Calculated properties

With DFT (r2SCAN), we obtain for the (100) surface of cubic Laves phase LaNi2 (terminated by a half layer of La, with 2 Ni beneath) a mean of the two principal surface stresses (tension positive) of 1.8 N/m.
With DFT (r2SCAN), we obtain for the (211) surface of MoAl12 (space group Im-3) (ending in half a plane of Al over Al) a mean of the two principal surface stresses (tension positive) of 0.6 N/m.
With DFT (r2SCAN), we obtain for the (10-10) surface of hexagonal Zr5Sn3Si (space group #193) (Sn-terminated, with Zr beneath) a mean of the two principal surface stresses (tension positive) of 2.6 N/m.
Calculations on the (112) surface of orthorhombic YSc2Zn (space group #71) (Sc-terminated, with YZn beneath) with DFT (r2SCAN) yield a mean of the two principal surface stresses (tension positive) of 0.7 N/m.
Calculations on the (100) surface of CaNiSiN (space group P4/nmm) (ending in CaNiSiN over CaNiSiN) with DFT (r2SCAN) yield a mean of the two principal surface stresses (tension positive) of 0.1 N/m.
With DFT (r2SCAN), we obtain for the (100) surface of orthorhombic Ca2ZrS4 (space group #55) (S-terminated, with S and Ca beneath) a mean of the two principal surface stresses (tension positive) of 0.1 N/m.
With DFT (r2SCAN), we obtain for the (10-2) surface of G-La2Si2O7 (space group P21/c) (ending in La over 2 O) a mean of the two principal surface stresses (tension positive) of -0.4 N/m.
With DFT (r2SCAN), we obtain for the (11-20) surface of trigonal ordered Mg0.5Zn0.5O (space group #156) (MgZnO2-terminated, with MgZnO2 beneath) a mean of the two principal surface stresses (tension positive) of -0.4 N/m.
Calculations on the (100) surface of orthorhombic HfNiGe (space group #62) (Hf-terminated, with Ni beneath) with DFT (r2SCAN) yield a mean of the two principal surface stresses (tension positive) of -1.9 N/m.
Calculations on the (021) surface of orthorhombic MgZrZn3 (space group #63) (terminated by a half layer of Zn, with Mg beneath) with DFT (r2SCAN) yield a mean of the two principal surface stresses (tension positive) of 0.9 N/m.
Calculations on the (10-10) surface of TbAl2Si2 (space group P-3m1) (ending in half a plane of Tb over AlSi) with DFT (r2SCAN) yield a mean of the two principal surface stresses (tension positive) of 0.9 N/m.
Calculations on the (10-10) surface of trigonal Zr6CN (space group #163) (terminated by a half layer of Zr4N2, with Zr4C beneath) with DFT (r2SCAN) yield a mean of the two principal surface stresses (tension positive) of 2.0 N/m.